- PuMn₂Tl₃Se₆ [C2/m]: r2SCAN+rVV10 average Bader volume per Tl atom 28.9 Å³, average Bader volume per Mn atom 12.1 Å³, average Bader volume per Pu atom 20.1 Å³, average Bader volume per Se atom 29.3 Å³
- Al₁₀MgO₁₆ [R3m]: r2SCAN meta-GGA average Bader volume per Mg atom 4.9 Å³, average Bader volume per Al atom 3.3 Å³, average Bader volume per O atom 13.3 Å³
- ZrK₂Ge₂O₆ [C2/m]: r2SCAN meta-GGA average Bader volume per K atom 18.6 Å³, average Bader volume per Zr atom 10.1 Å³, average Bader volume per Ge atom 11.3 Å³, average Bader volume per O atom 16.1 Å³
- ordered Na₀.₅Li₁.₅ZrS₃ [C2/m]: r2SCAN meta-GGA average Bader volume per Na atom 8.3 Å³, average Bader volume per Li atom 3.8 Å³, average Bader volume per Zr atom 12.6 Å³, average Bader volume per S atom 30.2 Å³
- YNi2Ga5 [Immm]: r2SCAN meta-GGA average Bader volume per Y atom 16.4 Å³, average Bader volume per Ni atom 15.2 Å³, average Bader volume per Ga atom 16.2 Å³
- Ti6Nb2V [C2/m]: r2SCAN meta-GGA average Bader volume per Ti atom 14.9 Å³, average Bader volume per Nb atom 22.7 Å³, average Bader volume per V atom 20.8 Å³
- TiLaSbO₆ [Pna2₁]: r2SCAN meta-GGA average Bader volume per La atom 17.8 Å³, average Bader volume per Ti atom 7.0 Å³, average Bader volume per Sb atom 8.9 Å³, average Bader volume per O atom 13.3 Å³
- SnZrCrO₆ [P4₂nm]: r2SCAN+U average Bader volume per Cr atom 6.9 Å³, average Bader volume per Zr atom 10.0 Å³, average Bader volume per Sn atom 10.0 Å³, average Bader volume per O atom 12.7 Å³
- NiCe₂O₂Se₂ [P-4m2]: r2SCAN meta-GGA average Bader volume per Ce atom 17.5 Å³, average Bader volume per Ni atom 13.0 Å³, average Bader volume per O atom 11.9 Å³, average Bader volume per Se atom 26.3 Å³
- C₄H₇ClN₂Na₂O₄S [Imma]: r2SCAN+rVV10 average Bader volume per Cl atom 33.1 Å³
- Sn₂IrTi₆ [P-62m]: r2SCAN meta-GGA average Bader volume per Ti atom 12.9 Å³, average Bader volume per Ir atom 27.7 Å³, average Bader volume per Sn atom 29.1 Å³
- Ga₃Na₃GeO₈ [R-3m]: r2SCAN meta-GGA average Bader volume per Na atom 7.9 Å³, average Bader volume per Ga atom 7.2 Å³, average Bader volume per Ge atom 6.2 Å³, average Bader volume per O atom 13.8 Å³